Computed values

With transition-state theory on r2SCAN+rVV10, we obtain for MoO2Cl2 adsorbed on a full inhibitor layer of acetylacetone (enol) (bound by Hacac → C5H7O2* + ½ H2; 3.4 per nm²) on bare TiN(100) (1.78 nm² cell) (remark: not checked against measurements; the adsorbed precursor is ionized, so this holds only at about one per cell; with estimated vibrations) an Arrhenius parameter Ea of molecular desorption at 400 °C of 0.95 eV, a log10 of the pre-exponential factor for molecular desorption in s⁻¹ at 400 °C of 16.4, a log10(k_des/s⁻¹) for molecular desorption at 250 °C of 7.3, a log10(k_des/s⁻¹) for molecular desorption at 400 °C of 9.3 and a log10(k_des/s⁻¹) for molecular desorption at 550 °C of 10.6. With scalar-relativistic r2SCAN, we obtain for the magnesium–tungsten neutral-atom pair in isolation (classical trajectories on the repulsive branch of the lowest potential curve found, at the stated c.m. energy) (remark: not checked against measurements) a MTCS at 100 eV of 3.84 Å², a MTCS at 300 eV of 2.26 Å², a MTCS at 1000 eV of 1.15 Å² and a MTCS at 3000 eV of 0.579 Å². Calculations on the transition state in the aqueous cleavage of the In-O bond of In(OH)2(H2O)-OSi(OH)3 (a cluster model of a silicate of In) by water (3 further explicit waters, in pure water, hydrolysis; at this point: In-O breaks) with B3LYP-D4/C-PCM yield a distance between the central In and the leaving O of 2.914 Å and a magnitude of the imaginary wavenumber of 73 1/cm. With r²SCAN, we obtain for an O atom (bonded to 1 Ga and 3 Zn; 3.12 Å from the defect) at interstitial H (charge -1; as H on metal; nearest metals Zn at 1.6 Å, Zn at 1.7 Å, Zn at 2.2 Å, Zn at 2.8 Å and Zn at 3.2 Å) in Ga-Zn-O in the amorphous phase (Ga:Zn at. ratio 1:5) (remark: such values missed their lab check; a learned potential made the glass; usually not the lowest form at this charge; includes a lasting rearrangement of the glass) a C_Q (e²qQ/h) of ¹⁷O of 1.33 MHz and an asymmetry ηQ of the quadrupole coupling tensor of 0.77.